* H_i close to the Si(110)–SiO<sub>2</sub> boundary, 1.5 Å into the Si from interface 1, bonded to 2 Si at charge +1, bonded to 1 Si at charge -1: hybrid DFT (HSE06) (remark: one site in one model; one charge is only metastable; this method missed its lab check) defect level (+1/0) above E<sub>V</sub> of silicon 1.30 eV, (+1/0) charge transition level below the CBM of Si -0.17 eV, (+1/0) charge transition level above the a-SiO<sub>2</sub> VBM 4.83 eV, separation between the amorphous SiO<sub>2</sub> conduction-band edge and the +1/0 trap level, E<sub>C</sub> − E<sub>t</sub> 2.64 eV